[PBEsol ΔSCF on r²SCAN geometries] zircon (ZrSiO4), (P_Si–Al_Si) defect complex, charge 0, atom: O with 1 P at 1.54 Å and 2 Zr at 2.22 to 2.37 Å, 1.5 Å from the defect (remark: such values missed their lab check): core-level O 1s binding-energy shift (relative to the perfect crystal) = 1.04 eV
[GGA-PBEsol] hydroxylated α-Al2O3(0001) with a bridging OH density of 15.3 nm⁻², band of the O-H stretch of weakly hydrogen-bonded OH bonded to two Al (the lower in wavenumber of 2 such; 2 modes per cell) at the reacting site after the step Ru(chd)(CO)3 → Ru(chd)(CO)2* + CO (chd = 1,3-cyclohexadiene), 1.4 nm² cell (remark: not checked against measurements; the product may have lower forms): infrared intensity (per cell, field normal to the surface) = 170 km/mol